Computed values

monoclinic AuRbO2 (C2/m) (on the lattice of KAuO2) was studied in GGA-PBEsol, where its median energy of optical excitations equals 6.236 eV.
Within r²SCAN, tetragonal HgMgF4 (P4/mmm) is found to have a median energy of optical excitations of 11.55 eV.
α-GaAgO2 was studied in rMGGAC, where its median energy of optical excitations equals 5.662 eV.
cubic ScNaRb2Cl6 (Fm-3m) (on the lattice of Rb2NaAlCl6) was studied in G0W0+BSE, where its median energy of optical excitations equals 11.28 eV.
cubic Sn6SiO8 (F-43m) was studied in LAK, where its median energy of optical excitations equals 5.342 eV.
NaAgF2 (P63/mmc) was studied in GGA-PBEsol, where its median energy of optical excitations equals 8.315 eV.
KYS2 (P-3m1) (on the lattice of KBiS2) was studied in HSE06+BSE, where its median energy of optical excitations equals 5.827 eV.
Within MS1, cubic Ge6SiO8 (F-43m) is found to have a median energy of optical excitations of 6.688 eV.